First-principles data

α-Ga2O3 (R-3c) with a 6.25% W fraction on the Ga sublattice (2.6×10²¹ cm⁻³), non-SOC calculation, ordered array of neutral impurities, host at its undoped r2SCAN lattice constants by r2SCAN meta-GGA (remark: not checked against measurements) → mean energy of the minority-spin W d level in the conduction band relative to the VBM 6.23 eV, lower band edge of the minority-spin W d states inside the conduction band, above E_V 5.93 eV, upper band edge of the W d level (minority spin) in the CB above the VB edge 6.55 eV, electron filling of the minority-spin tungsten d level within the conduction band 0.0 %, fraction of the minority-spin W d conduction-band state localized on W 67 %